Calculated properties

| Formula | System | Method | Remark | Result |
|---|---|---|---|---|
| a-SiCN:H (39 at.% H, Si₃₆N₂₂C₂₈H₅₄) | reaction Si-N + HBr → Si-Br + H-N of one molecule with one Si-N bond, at one 1.77 Å bond picked for a low transition state, with the attacked Si bonded to 1 H, 1 N and 2 C, and the leaving N to 1 H and 2 Si at angles of 114° and 121° to the bond, at the transition state | r2SCAN+rVV10 | the glass is a bond-switching model; the highest of 2 saddles | magnitude of the imaginary frequency with all other glass atoms fixed 69 cm^-1; internuclear distance r between the attacked silicon and the leaving nitrogen 1.81 Å; distance between the attacked Si and the Br of the molecule 3.42 Å; distance between the Br of the molecule and the transferred H 1.54 Å; d(N_leaving–H_transferred) 1.75 Å |
| hydrogenated amorphous silicon-carbon alloy (a-SiC:H) with 42 at.% H (model composition Si₄₀C₄₄H₆₀) | reaction Si-CH3 + NH3 → Si-NH2 + CH4 of one molecule with one Si-CH3 bond, at one 1.87 Å bond picked for a low transition state, with the attacked Si bonded to 1 H and 3 C, and the leaving C to 3 H and 1 Si at angles of 107°, 112° and 114° to the bond, at the transition state | r2SCAN+rVV10 | the glass is a bond-switching model | magnitude of the imaginary frequency with all other glass atoms fixed 625 cm^-1; internuclear distance r between the attacked silicon and the leaving carbon 2.47 Å; distance between the attacked Si and the N of the molecule 1.88 Å; distance between the N of the molecule and the transferred H 1.10 Å; d(C_leaving–H_transferred) 1.70 Å |
| porous carbon-doped oxide (SiCOH) with a methyl-to-silicon ratio of 2:3 (Si₂₇C₁₈O₄₅H₅₄ supercell) | reaction Si-O + NH3 → Si-NH2 + H-O of one molecule with one Si-O bond, TS, one site selected for a low TS, site geometry: d(Si–O) = 1.64 Å, ∠Si–O–Si = 131°, neighbors: 3 O + 1 C (attacked Si), 2 Si (leaving O) | r2SCAN+rVV10 | the glass is a bond-switching model | magnitude of the imaginary frequency with all other glass atoms fixed 92 cm^-1; internuclear distance r between the attacked silicon and the leaving oxygen 2.49 Å; distance between the attacked Si and the N of the molecule 1.87 Å; distance between the N of the molecule and the transferred H 1.05 Å; d(O_leaving–H_transferred) 1.72 Å |
| borophosphosilicate glass with three B and two P to 14 Si (modelled as Si28B6P4O75) | reaction B-O + NH3 → B-NH2 + H-O of one molecule with one B-O bond, at one 1.36 Å bond picked for a low product, with the attacked B bonded to 3 O, and the leaving O to 1 B and 1 Si at an angle of 149° to the bond, at the transition state | r2SCAN+rVV10 | the glass is a bond-switching model | magnitude of the imaginary frequency with all other glass atoms fixed 757 cm^-1; internuclear distance r between the attacked boron and the leaving oxygen 2.14 Å; distance between the attacked B and the N of the molecule 1.53 Å; distance between the N of the molecule and the transferred H 1.17 Å; d(O_leaving–H_transferred) 1.36 Å |
| amorphous Si₃₀B₈O₇₂ (borosilicate glass, 4 B : 15 Si) | reaction B-O + H2O → B-OH + H-O of one molecule with one B-O bond, at the saddle point for cleavage of one representative 1.36 Å bond between the attacked B, bound to 3 O, and the leaving O, bridging 1 B and 1 Si at 125° | r2SCAN+rVV10 | the glass is a bond-switching model | magnitude of the imaginary frequency with all other glass atoms fixed 1073 cm^-1; internuclear distance r between the attacked boron and the leaving oxygen 1.59 Å; distance between the attacked B and the O of the molecule 1.55 Å; distance between the O of the molecule and the transferred H 1.29 Å; d(O_leaving–H_transferred) 1.18 Å |
| amorphous organosilicate dielectric (SiCOH) containing one -CH3 group per silicon atom (simulated as Si₂₂C₂₂O₃₃H₆₆) | reaction Si-O + HF → Si-F + H-O of one molecule with one Si-O bond, transition state for one representative 1.63 Å bond, attacked Si coordinated to 3 O and 1 C, leaving O coordinated to 2 Si at 133° to that bond | r2SCAN+rVV10 | the glass is a bond-switching model | magnitude of the imaginary frequency with all other glass atoms fixed 270 cm^-1; internuclear distance r between the attacked silicon and the leaving oxygen 1.79 Å; distance between the attacked Si and the F of the molecule 2.01 Å; distance between the F of the molecule and the transferred H 1.32 Å; d(O_leaving–H_transferred) 1.08 Å |
| non-crystalline ZrO₂ | reaction Zr-O + H2 → Zr-H + H-O of one molecule with one Zr-O bond, single representative site, initially r(Zr–O) = 2.12 Å, 7 O on the attacked Zr, 3 Zr on the leaving O, angles to the bond 107°/108°, transition state | r2SCAN+rVV10 | a learned potential made the glass; other bonds change too; the attacked bond doesn't fully break | magnitude of the imaginary frequency with all other glass atoms fixed 211 cm^-1; internuclear distance r between the attacked zirconium and the leaving oxygen 2.32 Å; distance from the molecule-derived attacking H to the attacked Zr site 2.20 Å; distance d(H–H) between the molecule's attacking atom and the atom being transferred 1.18 Å; d(O_leaving–H_transferred) 1.09 Å |
| OH-containing amorphous SiO₂ (OH/Si molar ratio 1/6, cell composition Si₃₆O₇₅H₆) | reaction Si-O + H2O → Si-OH + H-O of one molecule with one Si-O bond, in the transition-state structure for one 1.63 Å bond of the attacked SiO4 unit, selected for a low-energy TS, the leaving O bridging 2 Si at an angle of 138° | r2SCAN+rVV10 | the glass is a bond-switching model | magnitude of the imaginary frequency with all other glass atoms fixed 662 cm^-1; internuclear distance r between the attacked silicon and the leaving oxygen 2.01 Å; distance between the attacked Si and the O of the molecule 1.76 Å; distance between the O of the molecule and the transferred H 1.12 Å; d(O_leaving–H_transferred) 1.31 Å |